Calculated properties

Compound, Space group, System, Method, Remark, Result
hexagonal Sc, #194, 1/3[-12-10](10-11) slip, PBEsol on r2SCAN geometries, not checked against measurements, γus (normal relaxation only) 540 mJ/m²
cubic CdTe, #216, "1/2[1-10](111) slip, on the shuffle plane, slip plane compressed equibiaxially by 2%", HSE06 on r2SCAN geometries, not checked against measurements, γus (normal relaxation only) 476 mJ/m²
SiC, F-43m, "slip by 1/6[11-2] on (111), in the glide set, beside an intrinsic fault, as in twinning", DFT (r2SCAN), not checked against measurements, "unstable stacking fault energy γ_usf relative to the perfect crystal, relaxed only along the fault normal 3066 mJ/m²; fraction of the full slip at which the generalized stacking fault energy peaks, relaxed only along the normal 0.5; maximum restoring stress, relaxation along the plane normal only 54.94 GPa; GSFE at full slip relative to the perfect crystal, out-of-plane relaxation only -1.7 mJ/m²"
cubic Pt, #225, 1/2[1-10](111) slip, PBEsol on r2SCAN geometries, not checked against measurements, unstable SFE with both in-plane and out-of-plane relaxation 326 mJ/m²
GaAs, F-43m, "slip by 1/2[1-10] on (111), in the shuffle set, with 10×10²⁰ free holes per cm³", LDA on r2SCAN geometries, not checked against measurements, γus (normal relaxation only) 1164 mJ/m²
cubic NiSi2, #225, "1/2[1-10](111) slip, interplanar spacing at the slip plane 1.52 Å, 2% biaxial compressive strain in the slip plane", LDA on r2SCAN geometries, not checked against measurements; the true top may lie between two points, unstable SFE with both in-plane and out-of-plane relaxation 755 mJ/m²
cubic GaSb, #216, "1/6[11-2](111) slip, glide set, n = 10×10²⁰ cm⁻³", PBEsol on r2SCAN geometries, not checked against measurements, "γus (normal relaxation only) 1074 mJ/m²; generalised stacking fault energy at complete slip, with relaxation restricted to the normal direction 40.0 mJ/m²"
cubic Ag, #225, "1/6[11-2](111) slip, compressed by 3% perpendicular to the plane, with the work term for that constant stress included", RPBE on r2SCAN geometries, not checked against measurements, "γus (normal relaxation only) 124 mJ/m²; generalised stacking fault energy at complete slip, with relaxation restricted to the normal direction 25.2 mJ/m²"
cubic InSb, #216, "1/2[1-10](111) slip, shuffle set, normal strain of +3% (positive = tensile), energies as enthalpies at that constant normal stress", LDA on r2SCAN geometries, not checked against measurements, unstable SFE with both in-plane and out-of-plane relaxation 610 mJ/m²
Sn, I41/amd, slip by [001] on (110), RPBE on r2SCAN geometries, not checked against measurements, γus (normal relaxation only) 191 mJ/m²
hexagonal InN, #186, "1/3[-1-123](11-22) slip, slip between atomic layers separated by 1.14 Å", DFT (r2SCAN), not checked against measurements, "γus (normal relaxation only) 2259 mJ/m²; fraction of the full slip at which the generalized stacking fault energy peaks, relaxed only along the normal 0.75; maximum restoring stress, relaxation along the plane normal only 23.17 GPa"
hexagonal Si, #194, "1/3[1-100](0001) slip, cut through the narrowly spaced double layer, i.e. the glide set", PBEsol on r2SCAN geometries, not checked against measurements, "γus (normal relaxation only) 1760 mJ/m²; generalised stacking fault energy at complete slip, with relaxation restricted to the normal direction -25.0 mJ/m²"